Compound & System & Theory & Remark & log10 of the rate constant (s⁻¹) for reaction from the adsorbed state at 300 °C & log10 of the rate constant (s⁻¹) for reaction from the adsorbed state at 400 °C \\
\hline
hydroxylated α-cristobalite SiO₂(101) (single silanols, 4.9 OH/nm²) & reaction O-H* + BF3 → O-BF2* + HF (first ligand exchange), cell area 1.63 nm² & transition-state theory on HSE06-D3(BJ)//r2SCAN+rVV10 with a CCSD(T) cluster correction & r2SCAN+rVV10 missed its lab check on barriers & 5.8 & 6.7 \\